According to DFT-PBEsol, diffusion of the Ru vacancy along the Σ9 (221)[1-10] symmetric tilt grain boundary in CsCl-type RuAl (remark: not checked against measurements) has a segregation energy of the defect from the RuAl lattice interior (negative = trapped at the boundary) of -0.87 eV.

According to DFT-r2SCAN, diffusion of the Al vacancy along the coincidence interface of RuAl(110) with Ta-terminated WC-type TaN(0001) (coincidence-site match of 6:10 surface cells, θ = 24.7°, TaN strain 1.6%, -0.5%) (remark: this method missed its lab check; an idealized interface; not relaxed in its magnetic state) has a segregation energy of the defect from the RuAl lattice interior (negative = trapped at the boundary) of -1.02 eV.